PBEsol gives Ag2CuAl [P4mm] a V/N of 15 Å³/atom. PBEsol gives a neutral O vacancy defect in LaScO<sub>3</sub> [P-6m2] (45-atom host supercell) (remark: doubtful: the moment doesn't fit the electron count, so bands are partly filled on this k-mesh) a total spin moment m<sub>s</sub> of the cell of 1 μ_B and a highest spin magnetic moment among all atomic sites of 0.051 μ_B. HSE06 gives W3CrCN3 [P3m1] a density of states N(E) averaged over approximately E<sub>F</sub> ± 0.4 eV of 0.422 states/eV per atom. HSE06 gives Rb<sub>2</sub>CuTaSe<sub>4</sub>(010) surface [Fddd] (thickness t = 6.9 Å) an ionization potential (IP) of 4.9 eV. PBEsol gives NaLi<sub>3</sub>H<sub>12</sub>Si<sub>8</sub>O<sub>24</sub> [P1] (remark: doubtful: the cell isn't fully relaxed) a direction-averaged hole mass m<sub>h</sub> (harmonic mean) of 8.593 m₀, a G<sub>VRH</sub> of 27.86 GPa, a modulus of elasticity (Hill average) of 67.00 GPa, a maximum zone-centre phonon frequency ω<sub>max</sub> of the modelled cell of 3459 cm⁻¹, a NaH<sub>3</sub>Si<sub>2</sub>O<sub>6</sub>–LiH<sub>3</sub>Si<sub>2</sub>O<sub>6</sub> mixing energy (Fdd2 endmembers as reference) of 0.451 meV per atom and a Poisson's ratio from the Hill-averaged bulk and shear moduli of 0.203. r2SCAN gives Sn substituting for Al (next to 1 As and 3 P) in Al5P2As2Sb [Cm] (1 in 15) an a of 7.041 Å, a lattice constant b of 4.064 Å, a c-axis length of 16.62 Å, an average bond length at the dopant site (4 nearest neighbors) of 2.662 Å and a lattice volume change on a per-atom basis of 1.936 %. r2SCAN gives Ga on the Si site in Pt<sub>2</sub>Co<sub>2</sub>SiGe [P4mm] (substituted fraction x = 1/4) a ΔE<sub>sub</sub> of 0.5 eV. RS-DDH predicts that SrGeF<sub>6</sub> [P312] has a computed energy gap of 12.0 eV. PBEsol predicts that BaTiBi<sub>3</sub>(10-10) surface [P6<sub>3</sub>/mmc] (thickness t = 13.0 Å) has a density of states N(E) averaged over approximately E<sub>F</sub> ± 0.2 eV of 0.590 states/eV per atom. r2SCAN gives double perovskite Ba<sub>2</sub>DyNbO<sub>6</sub> a density of states N(E) averaged over approximately E<sub>F</sub> ± 0.4 eV of 0.422 states/eV per atom, an electron spin polarization in an energy window around E<sub>F</sub> of -99.24 % and a highest spin magnetic moment among all atomic sites of 4.837 μ_B. Experimentally, MoGe2 (phase not stated) has a band gap of 0 eV (metallic, no gap). rSCAN gives MoGe<sub>2</sub> [P6<sub>2</sub>22] a computed energy gap of 0.0 eV. LDA gives a neutral P vacancy defect (next to 2 Ga and 2 In) in InGa<sub>2</sub>P<sub>2</sub>Sb [Cm] (36-atom supercell, referenced to the pure elements) (remark: doubtful: it includes the strain energy of another functional's geometry) a ΔE<sub>f</sub> of 2.7 eV.